Calculated properties

GGA-PBEsol predicts that a neutral F interstitial in Hf2GeSiO8 (space group I-4) (24-atom cell) has a net spin moment of the cell of 1 μB and a largest spin moment on one atom of 0.337 μB.
GGA-PBE gives a neutral Zn vacancy in Na2ZnS2 (space group Ibam) (30-atom cell) (remark: doubtful: the moment doesn't fit the electron count, so bands are partly filled on this k-mesh) a net spin moment of the cell of 1.609 μB and a largest spin moment on one atom of 0.177 μB.